Simulation summary

Within DFT (r2SCAN), TaGe2 on CdS (000-1) is found to have an interface energy of 1.09 J/m².
Within DFT (r2SCAN), TaRu on c-BN (110) is found to have an interface energy of 2.83 J/m².
Within DFT (r2SCAN), SrVO3 on AlGaN2(0001) is found to have an interface energy of -0.86 J/m².
NiSi on Si (110), with Zr segregation was studied in DFT (r2SCAN), where its interface energy equals 0.84 J/m².
Within DFT (r2SCAN), Sc5Si3 on AlGaN2 (000-1) is found to have an interface energy of -0.67 J/m².
Within DFT (r2SCAN), Hf2Si on Si (111), with Mo segregation is found to have an interface energy of 0.77 J/m².
Within DFT (r2SCAN), In on H-terminated diamond (111) is found to have an interface energy of -0.66 J/m².
VRh on diamond(001) was studied in DFT (r2SCAN), where its interface energy equals 3.46 J/m².
Within DFT (r2SCAN), Nb6C5 on 3C-SiC (100) is found to have an interface energy of 2.63 J/m².
CuAl2 on β-Ga2O3 (001) was studied in DFT (r2SCAN), where its interface energy equals -2.64 J/m².
VPt3 on β-Ga2O3 (-201) was studied in DFT (r2SCAN), where its interface energy equals 1.40 J/m².
YH2 on F-terminated diamond (111) was studied in DFT (r2SCAN), where its interface energy equals -4.87 J/m².